Calculated properties

- Ir deposition on an Ir(111) substrate by thermal ALD with sequential exposures to IrH(PF3)4 and then H2, doses: 10 Pa for 2 s then 100 Pa for 10 s, with 5 s purges: a mean-field microkinetic model on optB88-vdW//rev-vdW-DF2 (worse than guessing on published processes) (remark: this model missed its lab check; no growth of Ir; that may be false, as this functional puts deposition too far uphill; not yet steady) net Ir GPC at 200 °C 0.086 atoms/nm²